Simulation summary

Crystal	Case	Theory	Remark	Result
indium gallium oxide (amorphous, 1 In per 5 Ga)	Ga atom (bonded to 5 O at 1.82 to 2.13 Å), defect-free, melt-quenched sample 1	LAK on r2SCAN geometries	such values missed their lab check; a learned potential made the glass	⁷¹Ga quadrupole coupling constant (C_Q) 13.4 MHz
amorphous InGaZnO4 (cooled at 3 K/ps)	Ga atom (bonded to 4 O; 3.33 Å from the defect) at an O vacancy holding one H (charge +1; as H on metal; the missing O was bonded to 2 In and 1 Ga; nearest metals Ga at 1.9 Å, In at 2.0 Å, In at 2.4 Å, Ga at 3.3 Å and Zn at 3.4 Å)	HSE06 on r2SCAN geometries	such values missed their lab check; a learned potential made the glass	⁷¹Ga quadrupole coupling constant (C_Q) -16.1 MHz
amorphous In-Ga oxide (In:Ga = 1:1)	Ga atom (bonded to 4 O; 3.23 Å from the defect) at an O vacancy (charge 0; the missing O was bonded to 2 In and 1 Ga; nearest metals Ga at 1.5 Å, In at 1.7 Å, In at 2.7 Å, Ga at 3.1 Å and Ga at 3.2 Å)	r2SCAN	such values missed their lab check; a learned potential made the glass	⁷¹Ga quadrupole coupling constant (C_Q) 20.3 MHz; EFG asymmetry parameter η 0.47
a-In–Ga–Zn–O with cation ratio In:Ga:Zn = 1:3:2	Ga atom (bonded to 4 O; 3.02 Å from the defect) at interstitial H (charge -1; as H on metal; nearest metals Ga at 1.5 Å, Zn at 2.6 Å, Ga at 3.0 Å, Ga at 3.0 Å and Ga at 3.1 Å)	HSE06 on r2SCAN geometries	such values missed their lab check; a learned potential made the glass; usually not the lowest form at this charge	⁷¹Ga quadrupole coupling constant (C_Q) 21.6 MHz
gallium zinc oxide (amorphous, 5 Ga per 1 Zn)	Ga atom (bonded to 5 O; to 6 O without the defect; 2.12 Å from the defect) at an O vacancy (charge +2; the missing O was bonded to 3 Ga and 1 Zn; nearest metals Ga at 2.1 Å, Ga at 2.3 Å, Ga at 2.8 Å, Zn at 2.9 Å and Ga at 3.1 Å)	HSE06 on r2SCAN geometries	such values missed their lab check; a learned potential made the glass; includes a lasting rearrangement of the glass	⁷¹Ga quadrupole coupling constant (C_Q) 21.8 MHz
a-In–Ga–Zn–O with cation ratio In:Ga:Zn = 1:1:4	Ga atom (bonded to 4 O; 2.75 Å from the defect) at interstitial H (charge +1; as a hydroxyl; nearest metals Zn at 2.3 Å, Zn at 2.5 Å, Zn at 2.5 Å, In at 2.6 Å and Ga at 2.7 Å)	LAK on r2SCAN geometries	such values missed their lab check; a learned potential made the glass	⁷¹Ga quadrupole coupling constant (C_Q) -15.1 MHz
a-In–Ga–Zn–O with cation ratio In:Ga:Zn = 3:1:2	Ga atom (bonded to 5 O at 1.87 to 2.00 Å), defect-free, melt-quenched sample 6	HSE06 on r2SCAN geometries	such values missed their lab check; a learned potential made the glass	⁷¹Ga quadrupole coupling constant (C_Q) 10.7 MHz
amorphous Ga2O3	Ga atom (bonded to 5 O; 2.94 Å from the defect) at an O vacancy holding one H (charge -1; as H on metal; the missing O was bonded to 3 Ga; nearest metals Ga at 1.3 Å, Ga at 1.6 Å, Ga at 2.6 Å, Ga at 3.5 Å and Ga at 3.5 Å)	HSE06 on r2SCAN geometries	such values missed their lab check; a learned potential made the glass; metals trap two of the electrons, and in HSE06 such forms are almost never as stable as charge +1	⁷¹Ga quadrupole coupling constant (C_Q) -13.1 MHz